Simulation summary

* ThCu2Sn2 (space group P4/nmm): DFT-r2SCAN volume per atom 21 Å^3/atom